DFT results

| formula | space group | theory | result |
|---|---|---|---|
| Co6NiPt5 | Immm | r2SCAN + spin-orbit coupling | Ni orbital moment for magnetization along the b axis 0.017 μ_B; orbital moment of Ni for a-axis magnetisation 0.037 μ_B |
| Sc4Co2PtZn | R-3m | r2SCAN + spin-orbit coupling | orbital moment per Co atom for M ∥ [0.50 1 0.03] 0.055 μ_B; orbital moment per Pt atom for M ∥ [0.50 1 0.03] 0.014 μ_B |
| Ti6Mn5Co | Immm | r2SCAN + spin-orbit coupling | Co orbital moment for magnetization along the b axis 0.040 μ_B |
| V6CrCo | Pm-3 | r2SCAN + spin-orbit coupling | orbital moment per Cr atom (M ∥ c) -0.014 μ_B |